Computed values

## second intermediate in the aqueous oxidation of the Ge-Ge bond of GeH(GeH3)(OH)-GeH3 (a cluster model of germanium) by H2SO5, 3 further explicit waters, etchant at 1 mol/L, its parts already together, multistep oxidation; at this point: adduct
ωB97M-V/SMD//B3LYP-D4 results
Wiberg index of the scissile Ge–Ge bond to the leaving group: 0.96
IAO net charge q(Ge) of the central atom: 0.51 e
IAO charge on the leaving Ge: 0.29 e

## bixbyite Y2O3, hafnium-calcium pair (HfY–CaY), charge +1, spin 1/2, on the Y site with 6 O at a mean 2.28 Å and the Y site with 6 O at a mean 2.28 Å, about C1 symmetry
r2SCAN on HSE06 geometries results
total net spin on calcium atoms: 0.00 electrons
total net spin on hafnium atoms: 0.00 electrons
total net spin on oxygen atoms: 1.03 electrons
total net spin on yttrium atoms: -0.03 electrons

## sphalerite-structure GaN:(Sr,Hf) with 4.17 at.% Sr and 4.17 at.% Hf relative to all cations, stress-free, one quasi-random Ga44Sr2Hf2N48 cell
r2SCAN results
remark: not checked against measurements
a: 4.560 angstrom

## GaAs, vacancy-silicon pair (VGa–SiAs), charge -1, spin 1/2, about Cs symmetry, nucleus: Si with 3 Ga at 2.40 Å, part of the defect, 4.15 Å from the atom with the most spin
DD-PBE0 on HSE06 geometries results
remark: this charge is never the stable one; the isotropic part lacks core polarization
isotropic ²⁹Si hyperfine parameter A_iso: -1.93 MHz
anisotropic ²⁹Si hyperfine constant b (A∥ = a + 2b): 0.86 MHz

## shorted MIM capacitor with a wurtzite Al0.67Sc0.33N(0001) dielectric and Mo(110) electrodes, 8 cation planes thick, ordered alloy with zigzag chains of the rarer cation, bcc Mo strained to fit the film, single domain, with Mg in place of all the outermost cations at its top interface, polarized toward the top interface
LDA on r2SCAN+rVV10 geometries results
remark: not checked against measurements; an interface reacted
out-of-plane internal field E_int in the film (positive if parallel to the polarization): 0.8 MV/cm

## Si(100) 2×1 with both atoms of every dimer bearing one F, etch step (*Ge)2(*SiF)SiF + F(g) → (*Ge)(*SiF)SiF2 + *Ge• (F• breaking the Si-Ge back bond, from the Si side; Ge in place of two of the site's Si neighbours), 1.18 nm² cell
r2SCAN+rVV10 results
remark: its electronic state is in doubt
Si-F distance of the newly formed bond in the product: 1.59 angstrom

## O_i near the a-HfO2/a-InGaZn4O7 interface, 0.1 Å into the amorphous HfO2 from interface 2, bonded to 1 O at charge +2, bonded to 2 Hf + 1 In at charge -2
TASK results
remark: one site in one model; the defect moves or rebonds away from this site; its depth differs with its charge; the same calculation in HSE06 missed its lab check
effective correlation energy U for defect charge q = 0: 0.16 eV

## trigonal W2C (P-31m, trigonal), Pt impurity, rich limits set by the pure elements or spontaneous vacancies, ignoring other compounds
optB86b-vdW on r2SCAN geometries results
remark: not checked against measurements
Q_int (equilibrium, W-rich, from the most stable site): 4.55 eV
Q_int (equilibrium, C-rich, from the most stable site): 4.62 eV